Ta [Im-3m], randomly placed interstitial N atoms, 12.0 per 100 lattice sites / LDA on PBEsol geometries / N(EF) 0.87 states/(eV atom)
cobalt monosilicide [P2_13], freestanding (100) thin film (t = 1.1 nm), 20 layers of atoms, each face ending in cobalt and silicon, cut 0.87 Å above the Co/Si layer beneath / PBEsol + non-self-consistent spin-orbit coupling on rescaled r2SCAN geometries (remark: functionals differ widely on its moments) / N(EF) 0.648 states/(eV atom)